{"formula": "PtCuAl", "sg": "P63/mmc", "xc": "DFT-r2SCAN", "magnetic moment [μB/atom]": 0.00}
{"formula": "SrGeN2", "sg": "Cmce", "xc": "DFT-r2SCAN", "magnetic moment [μB/atom]": 0.00}
{"formula": "cubic Zr3Sb", "sg": "Pm-3n", "xc": "DFT-PBE", "magnetic moment [μB/atom]": 0.00}
{"formula": "monoclinic PtPdI4", "sg": "C2/c", "xc": "optB86b-vdW", "magnetic moment [μB/atom]": 0.00}
{"formula": "hexagonal Sn2InCo3", "sg": "P6/mmm", "xc": "DFT-r2SCAN", "magnetic moment [μB/atom]": 0.00}
{"formula": "cubic LaCl3", "sg": "Pm-3m", "xc": "DFT-PBE", "magnetic moment [μB/atom]": 0.00}
{"formula": "orthorhombic RhHf", "sg": "Cmcm", "xc": "DFT-PBE", "magnetic moment [μB/atom]": 0.00}
{"formula": "ZrNCl", "sg": "Pmmn", "xc": "DFT-PBE", "magnetic moment [μB/atom]": 0.00}
{"formula": "hexagonal CoMnAs", "sg": "P-62m", "xc": "DFT-PBE", "magnetic moment [μB/atom]": 1.05}
{"formula": "triclinic ReFeF7", "sg": "P1", "xc": "r2SCAN+U", "magnetic moment [μB/atom]": 0.00}
{"formula": "Heusler VFe2Si", "xc": "DFT-r2SCAN", "magnetic moment [μB/atom]": 0.00}
{"formula": "CsCl-type RbI", "sg": "Pm-3m", "xc": "r2SCAN+rVV10", "magnetic moment [μB/atom]": 0.00}
{"formula": "orthorhombic Bi4O5Se", "sg": "Cmme", "xc": "r2SCAN+rVV10", "magnetic moment [μB/atom]": 0.00}
{"formula": "trigonal Bi2O2Se", "sg": "P-3m1", "xc": "r2SCAN+rVV10", "magnetic moment [μB/atom]": 0.00}
{"formula": "monoclinic FeRbSe2", "sg": "C2/c", "xc": "r2SCAN+rVV10", "magnetic moment [μB/atom]": 0.00}
{"formula": "tetragonal CuRbF4", "sg": "P4/mmm", "xc": "DFT-r2SCAN", "magnetic moment [μB/atom]": 0.00}
{"formula": "orthorhombic PdAgO3", "sg": "Cmmm", "xc": "DFT-PBEsol", "magnetic moment [μB/atom]": 0.00}
{"formula": "tetragonal HgO", "sg": "P4_122", "xc": "r2SCAN+D4", "magnetic moment [μB/atom]": 0.00}
{"formula": "CsPdF3", "sg": "Pm-3m", "xc": "DFT-r2SCAN", "magnetic moment [μB/atom]": 0.40}
{"formula": "hexagonal Bi2Pd2Ni", "sg": "P-6m2", "xc": "DFT-r2SCAN", "magnetic moment [μB/atom]": 0.00}
{"formula": "rhombohedral Ni3Hf3Sb4", "sg": "R3m", "xc": "r2SCAN+rVV10", "magnetic moment [μB/atom]": 0.00}
{"formula": "CrCl", "sg": "P2/c", "xc": "r2SCAN+U", "magnetic moment [μB/atom]": 0.00}
{"formula": "GdFe4Si4", "sg": "P4/nmm", "xc": "DFT-r2SCAN", "magnetic moment [μB/atom]": 1.00}
{"formula": "tetragonal TlSe", "xc": "r2SCAN+rVV10", "magnetic moment [μB/atom]": 0.00}